Calculated properties

Ba3SeO6 (space group R-3) by DFT (PBEsol) -> ε(0) 19
monoclinic Zn₃Cd₃S₂Te₄ (space group Cm), (001) in-plane biaxial strain of +1% by Stillinger-Weber (force field) -> average volume per atom 28 A^3/atom
monoclinic ZrS₃ (space group P2₁/m), +3% axial strain along [010] at fixed cross-section by DFT-LDA -> calculated minimum direct band gap 1.204 eV [measured: unstrained ZrS3 (ZrSe3 type, P21/m): smallest direct gap = 2.57 eV (single crystal, E perpendicular to b, optical absorption)]
pyrite-type GeN₂, +1.5% equibiaxial strain in (001), other strain components zero by DFT (PBEsol) -> ε(0) 17
hexagonal Zr₂As (space group P6̄2m), using the Ti₂As cell parameters by LAK (remark: doubtful: the average over energy may be far from the value at the Fermi level itself, and can even change the other way) -> density of electronic states g(E) within roughly 0.2 eV on either side of the Fermi level 0.551 states/eV per atom
Fr5CuO2Po (space group P4/mmm), +1.5% uniaxial strain along [110], other dimensions held by DFT (PBEsol) (remark: doubtful: the gap is so narrow that the bands may be crossed or inverted) -> calculated VBM–CBM gap 0.1 eV
Ru2Pt (space group P-62m) by DFT (PBEsol) -> average volume per atom 14 A^3/atom
triclinic CuAg₂SbO₄ (space group P1), using the Ag₂CuAsO₄ cell parameters by GAM -> density of electronic states g(E) within roughly 0.2 eV on either side of the Fermi level 0.201 states/eV per atom
tetragonal GaCu₃Ti₂ (space group P4/mmm) by DFT (PBEsol) -> E_f -0.1 eV per atom
tetragonal Cu₂SrO₂ (space group I4₁/amd), (001) in-plane biaxial strain of +1.5% by DFT (PBEsol) -> E_strain 1.613 meV atom⁻¹, average in-plane stress (tensile positive) 1.365 GPa
orthorhombic HfCdCu₂Se₂Te₂ (space group Fmm2), (001) in-plane biaxial strain of +0.5% by DFT (r2SCAN) -> wavenumber of the lowest-lying optical phonon at the Brillouin zone centre (negative if imaginary) 40.99 cm^-1
CdHg3Se2STe (space group Cm) by PET-OMAD-S (machine-learned potential) (remark: without LO-TO splitting) -> top zone-centre optical mode 243 cm^-1
KCuO (space group I4/mmm), +1.5% biaxial strain in the (001) plane by r2SCAN+D3(BJ) -> calculated VBM–CBM gap 1.6 eV
SnTe2 (space group P63/mmc) by r2SCAN+rVV10 (remark: without LO-TO splitting) -> top zone-centre optical mode 138 cm^-1
cubic In₂Ti₆CN (space group Fm3̄m) by DFT (PBEsol) -> E_f -0.8 eV per atom
cubic Cu₃Pt (space group Pm3̄m), (001) in-plane biaxial strain of +2.4% by DFT (PBEsol) (remark: without LO-TO splitting) -> top zone-centre optical mode 238 cm^-1
triclinic HgAgCuGeSe₃Te (space group P1) by DFT (PBEsol) -> calculated VBM–CBM gap 0.0 eV
orthorhombic Fe₂CaSi₂ (space group Fmmm) by DFT (r2SCAN) -> calculated VBM–CBM gap 0.0 eV
tetragonal W₂ZrB₂ (space group I4/mmm) by DFT (PBEsol) -> E_f -0.4 eV per atom
cubic InAuLaSr (space group F4̄3m) by vdW-DF -> calculated VBM–CBM gap 0.0 eV
cubic GaCu₄Sc (space group F4̄3m) by PET-OMAD-S (machine-learned potential) -> isotropic shear modulus μ (Hill approximation) 53.07 GPa, Young's modulus (Voigt–Reuss–Hill average) 138.2 GPa, elastic stiffness c11 164.7 GPa, elastic stiffness c12 92.22 GPa, elastic stiffness c44 68.55 GPa, Poisson's ratio (Voigt–Reuss–Hill average) 0.302
orthorhombic W₂MoZr₃Si₃ (space group Amm2) by DFT (PBEsol) -> calculated VBM–CBM gap 0.0 eV
tetragonal Cu₂Sr₂SSeF₂ (space group P4mm) by hybrid DFT (HSE06) -> calculated VBM–CBM gap 2.7 eV
orthorhombic SnTiAl₄O₁₀ (space group Amm2) by DFT-LDA (remark: doubtful: it includes the strain energy of another functional's geometry) -> E_f -3.1 eV per atom
orthorhombic CuNiSr₂P₂ (space group Amm2) by DFT (PBEsol) -> average volume per atom 20 A^3/atom
Au2SbAsS4 (space group P1) by DFT (r2SCAN) -> wavenumber of the lowest-lying optical phonon at the Brillouin zone centre (negative if imaginary) 33.04 cm^-1, average ε∞ 8.039, static refractive index n(0) averaged over directions 2.835
NbAu3 (space group R-3m) by DFT (PBEsol) -> lattice parameter along the a axis 5.819 Å, unit-cell parameter c 7.108 Å, mean nearest-neighbour (NN) spacing 2.904 Å, mean Nb–neighbor distance (12 nearest neighbors) 2.907 Å
tetragonal SnInAu₂Ba (space group I4̄m2) by PET-MAD-S 1.6 (machine-learned potential) -> wavenumber of the lowest-lying optical phonon at the Brillouin zone centre (negative if imaginary) 47.68 cm^-1
Mg2Pb2SnS5 (space group R3m) by DFT (PBEsol) -> E_f -0.9 eV per atom
tetragonal PtRh₂LuB (space group P4/mmm) by DFT (r2SCAN) -> ρ_calc 13.39 g/cm³, mean nearest-neighbour (NN) spacing 2.259 Å, lattice parameter along the a axis 4.179 Å, unit-cell parameter c 4.167 Å, average Lu-site bond length (12 nearest neighbors) 2.952 Å
trigonal Nb₄Ti₂CN₅ (space group P3m1) by TM -> density of electronic states g(E) within roughly 0.4 eV on either side of the Fermi level 0.424 states/eV per atom, spin polarization around the Fermi energy 6.76 %, largest local magnetic moment (spin contribution) 0.518 μB
Y2ZrScP2 (space group Immm), -0.8% biaxial strain in the (001) plane by PET-OMAD-S (machine-learned potential) -> wavenumber of the lowest-lying optical phonon at the Brillouin zone centre (negative if imaginary) 128.5 cm^-1